crystal  symmetry  system  method  remark  result
a-InGaZnO (In:Ga:Zn = 1:3:6)  -  O atom (bonded to 2 In and 2 Zn; 2.84 Å from the defect) at an O vacancy (charge 0; the missing O was bonded to 3 In and 1 Zn; nearest metals In at 2.0 Å, Zn at 2.4 Å, In at 2.5 Å, In at 2.5 Å and In at 3.0 Å)  DFT (r2SCAN)  such values missed their lab check; a learned potential made the glass; it may ionize in a larger cell  ¹⁷O quadrupole coupling C_Q (eQV_zz/h) 3.72 MHz; quadrupolar asymmetry parameter ηQ 0.39
W  Im-3m, #229  niobium replacing tungsten at the 71-degree mixed (1/2)⟨111⟩ dislocation, b = 1/2⟨111⟩, line direction ⟨111⟩, slip plane (110), defect spacing of 8.2 Å along the line  DFT (PBEsol)  the same calculation in r2SCAN missed its lab check  binding energy to the dislocation (positive = attractive) 0.31 eV
gaseous CF3CF2CHF2  -  name: 1,1,1,2,2,3,3-heptafluoropropane  binary-encounter-Bethe (BEB) theory on G0W0 levels//ωB97X-D3(BJ)  not checked against measurements  Maxwellian electron-impact ionization rate coefficient at Te = 2 eV 2.2e-17 m³/s; Maxwellian electron-impact ionization rate coefficient at Te = 3 eV 4.1e-16 m³/s; Maxwellian electron-impact ionization rate coefficient at Te = 5 eV 5.2e-15 m³/s; Maxwellian electron-impact ionization rate coefficient at Te = 10 eV 4.6e-14 m³/s
Co  Fm-3m, #225  under [111] uniaxial tensile stress  DFT (PBEsol)  not checked against measurements; approximate; only a few wavevectors were tested  ideal strength (true stress, limited by phonon instability) 29.8 GPa; tensile ε_eng at instability onset 10.3 %
Si(100)-(2×1), with one F on each dimer atom  -  one impact of a neutral 75 eV Ar atom, incident along the normal, on a line that passes 1.31 Å from Si 2.5 Å below the top and 0.63 Å from Si 3.9 Å below the top, slab at 0 K, depths below the host's highest atom, negative above it  r2SCAN molecular dynamics  one trajectory, not a mean  projectile kinetic energy Ek at time 21.3 fs 72.54 eV; projectile kinetic energy Ek at time 24.8 fs 69.96 eV; projectile kinetic energy Ek at time 39.1 fs 21.07 eV; projectile kinetic energy Ek at time 44.2 fs 2.99 eV; projectile kinetic energy Ek at time 208.9 fs 0.82 eV; projectile kinetic energy Ek at time 349.6 fs 0.26 eV
alpha-quartz SiO2  P3221, #154  Sn_Si–K_i complex, charge +1, atom: K with 8 O at 2.43 to 2.97 Å and 4 Si at 2.96 to 3.10 Å, part of the defect  DFT (r2SCAN)  -  ground-state Bader charge of K 0.83 e
adsorbed NiCl2 + adsorbed Al → adsorbed AlCl + adsorbed NiCl on Al-terminated Ni2Al3(10-11)  -  -  harmonic transition-state theory on r2SCAN+rVV10//rev-vdW-DF2  the same calculation in rev-vdW-DF2 missed its lab check on barriers; the saddle is only one stage's, and another may be higher; DFT didn't follow the whole path  log10(kf/s⁻¹) at 200 °C, per site at unit coverages 2.8; log10(kf/s⁻¹) at 300 °C, per site at unit coverages 4.5; log10(kf/s⁻¹) at 400 °C, per site at unit coverages 5.8; log10(k_rev/s⁻¹) at 300 °C, per site at unit coverages 5.8
clean m-HfO2(-111)  -  C atom (in C6H18N3Zr; bonded to 3 H and N; one of 6 alike) of the adsorbed product of the step Zr(NMe2)4 → Zr(NMe2)3* + NMe2*, θ = 0.76 nm⁻²  r2SCAN ΔSCF on r2SCAN+rVV10 geometries  its lab check passed, but had no case like this; the product may have lower forms  binding energy Eb of the carbon 1s level with respect to the vacuum level of the surface without adsorbates (calibrated to one measured line) 290.77 eV
In-Zn-O in the amorphous phase (In:Zn at. ratio 2:1)  -  In atom (bonded to 5 O; 3.09 Å from the defect) at an O vacancy holding one H (charge +1; as H on metal; the missing O was bonded to 3 In; nearest metals In at 2.0 Å, In at 2.3 Å, In at 2.4 Å, In at 3.1 Å and In at 3.2 Å)  HSE06 on r2SCAN geometries  such values missed their lab check, which had only other elements; a learned potential made the glass; the structure isn't a minimum in HSE06  indium-115 quadrupolar coupling C_Q 137 MHz
4H-SiC  P63mc, #186  F_C–V_Si complex, 4H polytype, charge -2, C1 but nearly Cs symmetry, atom: the defect's F, with 1 Si as neighbours  RPBE at r2SCAN's lattice  -  highest single-atom vibrational wavenumber with all other atoms frozen 570 cm-1
wurtzite AlN  P63mc, #186  Be_Al–Sc_Al complex, charge +1, spin 1, about C1 symmetry, nucleus: Sc with 4 N at 2.02 to 2.14 Å, part of the defect, 3.77 Å from the atom with the most spin  r2SCAN on HSE06 geometries  -  spin-up minus spin-down electron count in the atom's Voronoi cell 0.059 electrons
amorphous In-Ga-Zn oxide (In:Ga:Zn = 1:4:1)  -  Zn atom (with a share of the trapped electrons; neighbours O at 1.92, 1.99 and 2.04 Å; nearest metal Zn at 2.51 Å; 1.68 Å from the defect) at an O vacancy (charge 0; the missing O was bonded to 1 In, 1 Ga and 2 Zn; nearest metals Zn at 1.7 Å, In at 1.7 Å, Zn at 1.8 Å, Ga at 2.4 Å and Ga at 3.6 Å)  LAK on r2SCAN geometries  such values missed their lab check; a learned potential made the glass  ⁶⁷Zn quadrupole coupling constant (C_Q) 15.3 MHz; quadrupolar asymmetry parameter ηQ 0.74
sapphire (Al2O3)  -  F_O–Zr_Al complex, charge +1, spin 1/2, about C1 symmetry, nucleus: Zr with 5 O at 1.99 to 2.16 Å and 1 F at 2.12 Å, part of the defect and with the most spin  r2SCAN on HSE06 geometries  not checked against measurements  CQ(⁹¹Zr) -42.4 MHz
In-Zn-O in the amorphous phase (In:Zn at. ratio 1:3)  -  H atom (neighbours Zn at 1.76 Å (which has 4 O), Zn at 1.78 Å (4 O), In at 2.34 Å (5 O); nearest O at 2.77 and 2.77 Å) at an O vacancy holding one H (charge +1; as H on metal; the missing O was bonded to 1 In and 3 Zn; nearest metals Zn at 1.8 Å, Zn at 2.0 Å, In at 2.4 Å, Zn at 2.5 Å and Zn at 3.0 Å)  HSE06 on r2SCAN geometries  such values missed their lab check, which had only other elements; a learned potential made the glass  quadrupolar coupling C_Q(²H) -0.030 MHz; quadrupolar asymmetry parameter ηQ 0.80
bare Cu(110)  -  Cl atom (in Cl4Mo; bonded to Mo, and to Cu of the surface; one of 2 alike) of the adsorbed product of the step MoCl5 → MoCl4* + Cl*, coverage 0.93 per nm²  RPBE ΔSCF on r2SCAN+rVV10 geometries  not checked against measurements; the product may have lower forms  Cl 2p3/2 BE shift (after adding the work function of the surface without adsorbates, reference: Cl attached to H in HCl vapor) -4.56 eV
ZrHfO4  Pc, #7  W_Hf–O_i complex, polar orthorhombic phase, Hf and Zr in alternate (001) planes, charge -1, spin 1/2, about C1 symmetry, nucleus: Zr with 7 O at 2.05 to 2.28 Å, 3.48 Å from the atom with the most spin  PBEsol on HSE06 geometries  hardly checked against measurements for such a metal; the isotropic part lacks core polarization  b(⁹¹Zr) (axial hf coupling, A∥ = a + 2b) -1.11 MHz
one H atom on free-standing graphene with a divacancy rebuilt as three pentagons and three heptagons  -  -  transition-state theory on HSE06-D3(BJ) on r2SCAN+rVV10 geometries  not checked against measurements; bonds of the sheet break open; rough, by a factor of ten or more; no tunnelling  base-10 logarithm of the through-sheet barrier-crossing rate in s⁻¹ (from the landing position, 25 °C) -34.7; base-10 logarithm of the through-sheet barrier-crossing rate in s⁻¹ (from the landing position, 400 °C) -8.0
a-InGaZnO4 surface at a coverage of 6.9 OH/nm²  -  band of the scissor of CH2 bonded to C and Zn (one mode per cell) at the reacting site before the step O-H* + O-ZnEt* → (O)2Zn* + C2H6 (earlier: ZnEt2 binds at O-H and loses Et as C2H6), 1.2 nm² supercell  r2SCAN+rVV10  such values missed their lab check in r2SCAN+rVV10; one small patch, and a learned potential made the glass  harmonic normal-mode frequency 1445 cm-1
Al2Cu  I4/mcm, #140  freestanding 1.12-nm-thick (101)-oriented thin film, 18-atomic-layer slab, Al-terminated on both sides, unrelaxed spacing of 0.34 Å to the subsurface Cu layer, ordered O adlayer of 4.3 atoms/nm² on the top surface  PBEsol on rescaled r2SCAN geometries  this method missed its lab check on elements' work functions  mean work function φ (upper and lower surfaces) 4.72 eV
the gas-phase abstraction Sc(N(CH3)2)3 + H → Sc(CH3NCH2)(N(CH3)2)2 + H2  -  -  r2SCAN-D4//ωB97X-D3(BJ)  the same calculation in ωB97M-V missed its lab check on transition metals' reaction enthalpies  reaction enthalpy ΔHr (298 K) -105.5 kJ/mol
OH adsorbed on Si-terminated tetragonal WSi2(112) precovered with 12.9 O per nm²  -  1.24 nm² cell  RPBE//rev-vdW-DF2  the same calculation in rev-vdW-DF2 missed its lab check on clean surfaces; the surface itself rearranges; the layer rearranges into a higher form than its reference, and a lower one may exist; may include a further rebuilding of the surface  formation energy (reference species: H2O(g), H2(g)) -1.22 eV; adsorption energy relative to that on the clean surface (positive = destabilized) -0.07 eV
(111) face of bare iridium  -  ordered monolayer of the phosphonic acid C8H19O3P (R-PO(OH)2 → RPO3* + H2, R = octyl), coverage 4.49 molecules nm⁻², 2 per surface cell  rev-vdW-DF2  not checked against measurements; a thicker slab probably binds a little more strongly  grafting energy per molecule from the vapour onto the ungrafted surface (favourable when negative) -1.51 eV; area-normalized reaction energy with respect to the uncoated substrate and the vapor (negative values favorable) -6.8 eV/nm²
β-Si3N4(0001) with 6.0 NH2/nm² and 6.0 NH/nm²  -  band of the free N-H stretch of hydrogen-bonded NH2 bonded to Hf and Si (the higher in wavenumber of 2 such; one mode per cell) at the reacting site after the step N-HfCl(NH2)2* + NH3 → N-Hf(NH2)3* + HCl (earlier: HfCl4 binds at N-H and loses Cl as HCl, then NH3 replaces the grafted group's Cl with NH2, releasing HCl (twice)), 1.5 nm² supercell  r2SCAN+rVV10  such values missed their lab check in r2SCAN+rVV10; the product may have lower forms; rough for a hydrogen-bonded group  anharmonic frequency (Morse estimate) 3397 cm-1
m-ZrO2  -  Nb_Zr–V_O complex, charge -1, spin 1, on the O site with 4 Zr at a mean 2.21 Å, about C1 symmetry, nucleus: Zr with 6 O at 2.08 to 2.20 Å, 3.31 Å from the atom with the most spin  hybrid DFT (HSE06)  hardly checked against measurements for such a metal; the isotropic part is numerically unsure by about 3 MHz; the isotropic part lacks core polarization  A(⁹¹Zr) principal value (smallest in magnitude) 6.14 MHz; ⁹¹Zr principal hyperfine coupling constant of intermediate magnitude 8.75 MHz; ⁹¹Zr hyperfine interaction tensor eigenvalue of greatest magnitude 11.8 MHz
Ga-Zn-O in the amorphous phase (Ga:Zn at. ratio 5:1)  -  O atom (of a hydroxyl; neighbours Ga at 1.84 Å (which has 4 O), Ga at 1.95 Å (5 O); H at 0.977 Å; 0.98 Å from the defect) at interstitial H (charge +1; as a hydroxyl; nearest metals Ga at 2.4 Å, Ga at 2.4 Å, Ga at 2.8 Å, Zn at 2.9 Å and Ga at 3.0 Å)  HSE06 ΔSCF on r2SCAN geometries  a learned potential made the glass; without the cell's charged background, about 0.2 eV higher per unit of positive charge  O 1s binding energy relative to the average for oxygen in the defect-free film 1.95 eV
Ga-Zn-O in the amorphous phase (Ga:Zn at. ratio 2:1)  -  Ga atom (bonded to 4 O; 3.39 Å from the defect) at an O vacancy holding two H (charge +2; as one H on metal and a hydroxyl; the missing O was bonded to 2 Ga and 1 Zn; nearest metals Ga at 1.8 Å, Ga at 1.9 Å, Zn at 3.2 Å, Ga at 3.4 Å and Ga at 3.5 Å)  LAK on r2SCAN geometries  such values missed their lab check; a learned potential made the glass  quadrupole interaction constant C_Q of the ⁷¹Ga nucleus 29.3 MHz
decomposition of SiH3N(CH3)2* to SiH2N(CH3)2* + H* over silicon-terminated Mo3Si(110) with preadsorbed iodine (5.9 atoms/nm²)  -  1.35 nm² surface supercell  RPBE//rev-vdW-DF2  the layer rearranges into a higher form than its reference, and a lower one may exist; getting through the layer probably has a higher barrier  apparent activation barrier, referenced to the gas-phase reactant 2.37 eV
amorphous In-Ga-Zn oxide (In:Ga:Zn = 2:1:2)  -  Zn atom (bonded to 4 O; 3.35 Å from the defect) at interstitial H (charge +1; as a hydroxyl; nearest metals In at 2.5 Å, In at 2.5 Å, In at 2.7 Å, Zn at 3.0 Å and In at 3.3 Å)  DFT (r2SCAN)  not checked against measurements; a learned potential made the glass; without the cell's charged background, about 0.2 eV higher per unit of positive charge; with the core hole its sign may differ  initial-state Zn 1s core-level binding energy shift relative to the Zn average in the defect-free film -0.19 eV; initial-state Zn 1s core-level binding energy shift relative to the same atom in the defect-free structure 0.03 eV
C-type Y2O3  -  N_O–N_O complex, q = +1, S = 1/2, approximately C2 symmetry  r2SCAN on HSE06 geometries  -  net unpaired spin on all nitrogen atoms combined 0.88 electrons; net unpaired spin on all oxygen atoms combined 0.03 electrons; net unpaired spin on all yttrium atoms combined 0.09 electrons
reaction Al(CH3CH(CH2)CH3)3Br* → Al(CH3CH(CH2)CH3)2Br* + CH3CH(CH2)CH3* on Al-terminated D023-ZrAl3(110)  -  -  RPBE//rev-vdW-DF2  this method puts whole depositions too far uphill  energy of reaction with all species adsorbed separately -0.38 eV
O loss from MoOCl4* to give MoCl4* and O* on the Si-terminated (112) facet of tetragonal-phase MoSi2 already carrying 7.3 H adatoms per nm²  -  1.24 nm² surface supercell  rev-vdW-DF2  this method missed its lab check on clean surfaces' barriers; the barrier may be too high, as the path starts above the reactants' lowest state; the surface itself rearranges; the layer rearranges into a higher form than its reference, and a lower one may exist; the clean surface's value is doubtful  difference in gas-referenced transition-state energy between the covered and clean surfaces (covered − clean) 1.51 eV
amorphous In-Ga-Zn oxide (In:Ga:Zn = 3:1:1)  -  O atom (neighbours Zn at 2.02 Å (which has 5 O), In at 2.18 Å (6 O), In at 2.25 Å (6 O), In at 2.25 Å (6 O)), defect-free, quenched sample 7  DFT (r2SCAN)  not checked against measurements; a learned potential made the glass  initial-state O 1s core-level binding energy shift relative to the O average in the defect-free film -0.10 eV